Calculated properties

Formula, Symmetry, System, Functional, Remark, Substitutional energy [eV]
Pb5CdSe3Te3, P1, "Sb substituting for Te (next to 1 Cd and 5 Pb), 1 in 6", vdW-DF2, doubtful: it includes the strain energy of another functional's geometry, 1.5